We ran DFT-HSE06 on Cd4Se3S (space group No. 215) and found that its V/N is 28.1 Å3/atom.
When TiTa2Mo3 intermetallic (space group No. 35) is calculated with EAM (force field), the V/N is 16.7 Å3/atom.
We ran DFT-HSE06 on BaAu2SnS2Se2 (space group No. 5) and found that its V/N is 28.8 Å3/atom.
When La8AgAuAl2 intermetallic (space group No. 139) is calculated with DFT-HSE06, the V/N is 30.8 Å3/atom.
We ran DFT-HSE06 on stannic sulfide (space group No. 58) and found that its V/N is 26.6 Å3/atom.
When Sr2Au3Ge (strontium gold germanide) (space group No. 166) (under biaxial strain of -1.5% in the (0001) plane) is calculated with MACE-MPA-0 (machine-learned potential), the V/N is 23.1 Å3/atom.
We ran TM on VPd2Au (space group P4/mmm) (+1.5% uniaxial strain along [100]) and found that its V/N is 14.9 Å3/atom.
We ran rVV10 on TiTaMo2 intermetallic (space group No. 216) and found that its V/N is 16.7 Å3/atom.